| Crystal | Symmetry | Functional | Alloy formation enthalpy from the Cmce parent compounds AuF$_2$ and AuCl$_2$ [meV per atom] |
|---|---|---|---|
| monoclinic Au$_2$ClF$_3$ | #5 | r2SCAN+D3(BJ) | -6.858 |